DFT results

Calculations on a rearranged form of amorphous SiO2 with free OH, after adsorbing 0.7 HF per nm² (1.45 nm² cell) with r2SCAN+rVV10 (remark: a rebuilt layer, which a real surface needn't reach; one patch of a glass that a learned potential made) yield an average F–Si distance for added F with 1 bonded Si neighbours of 1.568 angstrom.